Simulation summary

Ba$_{2}$O$_{4}$SrY [P2/m]
functional: r²SCAN
volume: 17.8 Å³/atom

Nd$_{2}$NpRb$_{2}$S$_{6}$ [C2/m]
functional: r2SCAN+rVV10
volume: 30.9 Å³/atom

RaLaEuZnO5 [Fmmm]
functional: r²SCAN
volume: 15.1 Å³/atom

NaSm2CuS4 [Cmcm]
functional: r²SCAN
volume: 22.8 Å³/atom

NbRh$_{5}$ [Cmmm]
functional: r²SCAN
volume: 14.3 Å³/atom

Ce$_{5}$N$_{6}$Np [C2/m]
functional: r²SCAN
volume: 16.1 Å³/atom

PtTe$_{2}$V [P2$_{1}$/c]
functional: r2SCAN+rVV10
volume: 23.7 Å³/atom

MnInBrCl2 [P21/m]
functional: r2SCAN+U+rVV10
volume: 28.5 Å³/atom

Bi$_{2}$CaZn$_{2}$ [P$\bar{3}$m1]
functional: r2SCAN+rVV10
volume: 26.9 Å³/atom

CrIn2GeSe6 [C2/c, #15]
functional: r2SCAN+rVV10
volume: 24.7 Å³/atom

Li$_{2}$O$_{6}$PtTe [Pnn2]
functional: r²SCAN
volume: 10.4 Å³/atom

Al$_{5}$Ir$_{3}$La [Pnma]
functional: r²SCAN
volume: 16.9 Å³/atom

Cu$_{2}$NbZr$_{3}$ [P4/mmm]
functional: r²SCAN
volume: 18.4 Å³/atom

Ni$_{4}$Si$_{2}$Zr [P4$_{2}$/mnm]
functional: r²SCAN
volume: 12.5 Å³/atom

CaIn$_{2}$Zn$_{2}$ [I4/mmm]
functional: r²SCAN
volume: 22.3 Å³/atom

Cr$_{2}$Na$_{2}$Te$_{6}$Ti [C2/m]
functional: r2SCAN+rVV10
volume: 27.7 Å³/atom